First-principles data

formula; symmetry; theory; result; observed
O5RuTi2; Pmn21; r2SCAN+U; "ρ 5.39 g/cm^3; energy above the convex hull of competing phases 60 meV/atom; density of states at the Fermi level 0.15 per eV per atom"; -
Be3O12Sc2Th3; Ia-3d; DFT (r2SCAN); "ρ 7.14 g/cm^3; E_coh 7.15 eV atom⁻¹"; -
AgSbSe; P-3m1; r2SCAN+rVV10; "ρ 6.82 g/cm^3; energy above the convex hull of competing phases 62 meV/atom; E_coh 2.99 eV atom⁻¹; density of states at the Fermi level 0.05 per eV per atom"; -
O6SiV3; I41/amd; r2SCAN+U; "ρ 4.38 g/cm^3; energy above the convex hull of competing phases 110 meV/atom"; -
MoNb2Te4; P4/m; r2SCAN+rVV10; "ρ 5.85 g/cm^3; energy above the convex hull of competing phases 136 meV/atom; E_coh 4.56 eV atom⁻¹; density of states at the Fermi level 0.38 per eV per atom"; -
Ir2O5Sr; Cmcm; DFT (r2SCAN); "ρ 8.95 g/cm^3; energy above the convex hull of competing phases 110 meV/atom; E_coh 5.18 eV atom⁻¹"; -
quartz-type GeO2; -; DFT (r2SCAN); "ρ 4.26 g/cm^3; E_coh 4.95 eV atom⁻¹"; density = 4.228 g/cm³ (α-quartz type, 298 K), cohesive energy = 4.9094 eV per atom (hexagonal, 0 K)
Mo2O8Tc; C2/m; r2SCAN+U; "ρ 4.37 g/cm^3; energy above the convex hull of competing phases 23 meV/atom"; -
BaMgSe6Sn2; P1; DFT (r2SCAN); "ρ 4.67 g/cm^3; energy above the convex hull of competing phases 41 meV/atom; E_coh 3.55 eV atom⁻¹"; -
GeIr2O7; C2/c; DFT (r2SCAN); "ρ 9.28 g/cm^3; energy above the convex hull of competing phases 58 meV/atom; E_coh 4.86 eV atom⁻¹; density of states at the Fermi level 0.20 per eV per atom"; -
CaFeO4Sc; P21/m; r2SCAN+U; "ρ 4.33 g/cm^3; energy above the convex hull of competing phases 13 meV/atom"; -
AlNiO6Ta; P2/c; r2SCAN+U; "ρ 6.60 g/cm^3; energy above the convex hull of competing phases 88 meV/atom"; -